compound & symmetry & case & theory & remark & result \\
\hline
cyclo[CH2CH2CH2CH2CH]* → cyclo[CH2CH2CH2CHCH]* + H* on C54-type TiSi2(111) with Si termination & - & - & rev-vdW-DF2 & not checked against measurements & surface reaction energy ΔE, each adsorbate in its own cell 0.39 eV \\
Si(100)-2×1 fully covered by H–Si–Si–OH dimers with the same orientation along the row & - & reaction O-[C3H9Si]* + Ru(EtCp)2 → O-Ru(EtCp)* + [C3H9Si]EtCp (Ru(EtCp)2 = bis(ethylcyclopentadienyl)ruthenium) at a full inhibitor layer of (dimethylamino)trimethylsilane (bound by SiMe3(NMe2) + H* → SiC3H9* + C2H7N; 3.4 per nm²), A = 1.18 nm² per cell & ωB97M-V//r²SCAN+rVV10 & not checked against measurements; from a constrained structure, not a true saddle & ETS relative to the separated reactants 5.95 eV \\
amorphous Ga-Zn-O with Ga:Zn = 1:1 & - & Zn atom (bonded to 4 O; 2.03 Å from the defect) at an O vacancy (charge +2; the missing O was bonded to 1 Ga and 3 Zn; nearest metals Zn at 2.0 Å, Zn at 2.3 Å, Zn at 2.5 Å, Ga at 3.2 Å and Ga at 3.2 Å) & r2SCAN meta-GGA & such values missed their lab check; a learned potential made the glass; includes a lasting rearrangement of the glass & ⁶⁷Zn quadrupolar coupling constant C_Q 52.6 MHz; electric-field-gradient (EFG) asymmetry η 0.18 \\
the gas-phase reaction CoCp(CO) + C6H5OH → CoH(OC6H5)Cp(CO) & - & second reactant: a molecular model of a phenolic hydroxyl; surface modeled: an oxidised carbon mask, or a resist & transition-state theory with Eckart tunneling on r²SCAN-D4//ωB97X-D3(BJ) & not checked against measurements; needs a change of spin, so may be far slower & decadic logarithm of the infinite-pressure rate coefficient in cm³ s⁻¹ molecule⁻¹ for the singlet route at 100 °C -21.0; decadic logarithm of the infinite-pressure rate coefficient in cm³ s⁻¹ molecule⁻¹ for the singlet route at 200 °C -20.1; decadic logarithm of the infinite-pressure rate coefficient in cm³ s⁻¹ molecule⁻¹ for the singlet route at 300 °C -19.5; decadic logarithm of the infinite-pressure rate coefficient in cm³ s⁻¹ molecule⁻¹ for the singlet route at 400 °C -19.0 \\
rutile TiO2 & - & (110) film clamped to the lattice of RuO2, space group Cmm2 & DFT (PBEsol) & not checked against measurements & wavenumber of the lowest-lying optic mode at the Brillouin-zone centre (24-atom cell, no LO–TO splitting) 53 cm^-1; highest Γ-point optical phonon frequency (24-atom cell, without LO-TO splitting) 828 cm^-1 \\
SiClI2 adsorbed on Si-terminated t-MoSi2(112) & - & - & rev-vdW-DF2 & - & d(Si_ads–Mo_surf), shortest 2.47 Å; shortest adsorbate-surface Si-Si bond length 2.79 Å; d(I_ads–Si_surf), shortest 2.78 Å; intramolecular Cl–Si bond length of the adsorbed species 2.10 Å; d_max(Si-I) within the adsorbate 2.70 Å \\
bixbyite indium(III) oxide & - & H–F defect pair (H_i–F_i), lowest-energy structure taken separately for each charge & DD-r²SCAN & the supercell may bias an open shell's anisotropy; not checked against measurements & lowest of the three principal elastic dipole components, charge +1, Fermi level pinned to the VBM (positive = lattice dilation) 6.8 eV; middle of the three eigenvalues of the elastic dipole P, charge state q = +1, Fermi level pinned at the VBM, P > 0 for expansion 14.4 eV; largest principal elastic dipole component, q = +1, Fermi level referenced to and set at the VBM (positive sign for lattice dilation) 16.5 eV \\
polar Pca2₁ phase of HfO2 with 6.25 cat.% Sr and compensating vacancies on 3.12% of O sites & - & stress-free, one Hf30Sr2O62 SQS, homogeneous ferroelectric reversal along the tetragonal-mediated path & r²SCAN+rVV10 & this method missed its lab check; the tetragonal structure is distorted; real films switch at far lower fields & theoretical intrinsic coercivity from the steepest slope of the polarization-reversal path, forward 12.3 MV/cm; theoretical intrinsic coercivity from the steepest slope of the polarization-reversal path, backward 9.6 MV/cm \\
gas-phase ligand-exchange reaction HfI4 + SiH2Cl2 → HfClI3 + SiH2ClI & - & - & PBE0-D3(BJ)//ωB97X-D3(BJ) & not checked against measurements & enthalpy change from reactants to products at 298 K 0.5 kJ/mol \\
triclinic Cu2Mo3Se4 & P-1 & structure optimized with r2SCAN, axes chosen so that c > b > a & PBEsol + Boltzmann transport with a constant mean free path & the same calculation in r2SCAN missed its lab check; the mean Hall coefficient's sign depends on the scattering that is assumed; so anisotropic that a polycrystal's value can lie far from the mean & directionally averaged low-field Hall coefficient R0 at T = 295 K 11.4 ×10⁻¹⁰ m³/C \\
InGaZnO4 in the amorphous state & - & Ga atom (neighbours O at 1.89, 1.93, 1.99, 2.03, 2.05 and 2.11 Å; nearest metal Ga at 2.86 Å; 4.51 Å from the defect) at an O vacancy (charge +1; the missing O was bonded to 2 Ga and 1 Zn; nearest metals Ga at 1.7 Å, Ga at 1.8 Å, Zn at 2.0 Å, In at 3.7 Å and Zn at 3.8 Å) & LAK on r²SCAN geometries & not checked against measurements; a learned potential made the glass; the isotropic part lacks core polarization; this form is never the stable one in HSE06 & isotropic average Tr(A)/3 of the ⁶⁹Ga hyperfine tensor 36.2 MHz; ⁶⁹Ga principal hyperfine coupling (smallest in magnitude) 34.7 MHz; intermediate-magnitude principal value of the ⁶⁹Ga hyperfine tensor 34.8 MHz; principal ⁶⁹Ga HFCC (largest in magnitude) 39.1 MHz \\
OH-covered Cu2O(100) (5.6 bridging OH per nm²), a model for native Cu oxide & - & reaction MoO2Br2 → MoO2Br* + Br* (with one of the surface's OH pulled off it and onto the Mo), in-plane cell area 1.43 nm², pressure of the gas 10 Pa & transition-state theory on HSE06-D3(BJ)//r²SCAN+rVV10 & r2SCAN+rVV10 missed its lab check on sticking probabilities; an electron probably moves on adsorption; the product can fall back, so it assumes a further step that takes 1 s & log10 of the net rate per site in s⁻¹ at 150 °C, ignoring competing reactions 4.2; log10 of the net rate per site in s⁻¹ at 250 °C, ignoring competing reactions 4.1; log10 of the net rate per site in s⁻¹ at 350 °C, ignoring competing reactions 3.1; log10 of the net rate per site in s⁻¹ at 450 °C, ignoring competing reactions 0.9 \\
amorphous SiO_x (x = 1.75) in a supercell of composition Si40O70 & - & reaction Si-Si + H2O → Si-OH + H-Si of one molecule with one Si-Si bond, at one 2.35 Å bond picked for a low product and as typical, with the attacked Si bonded to 3 O and 1 Si, and the leaving Si to 3 O and 1 Si at angles of 102°, 103° and 132° to the bond, in the product & r²SCAN+rVV10 & the glass is a bond-switching model & internuclear distance r(Si–Si), attacked atom to leaving atom 3.77 Å; r(Si_attacked–O_molecule) 1.63 Å; distance of the transferred hydrogen atom from the molecule's oxygen atom 4.03 Å; interatomic distance between the departing Si and the migrating H 1.46 Å \\
CH2CC on Co/Si-terminated CoSi(100) & - & - & rev-vdW-DF2 & - & d(C_ads–Co_surf), shortest 1.81 Å; d(C_ads–Si_surf), shortest 2.01 Å; r_max(C–C), adsorbate-internal bonds 1.42 Å; d_max(C-H) within the adsorbate 1.10 Å \\
alpha-Al2O3 & R-3c & Ge on Al's site next to interstitial H, in its lowest form at each charge & DD-r²SCAN & not checked against measurements & transition level ε(-/2-) measured from the VBM 7.45 eV; rate of change with pressure of ET − EV for the (-1/-2) level 40 meV/GPa; pressure coefficient of EC − ε(-1/-2) 11 meV/GPa \\
GaF3(01-12) at its fivefold site & - & reaction Ga* + F* + Sn(acac)2(g) → Ga(acac)* + SnF(acac)(g) at a top Ga atom (originally bonded to 5 F), 2.01 nm² cell & ωB97M-V//r²SCAN+rVV10 & not checked against measurements & ΔE of ligand uptake -1.47 eV \\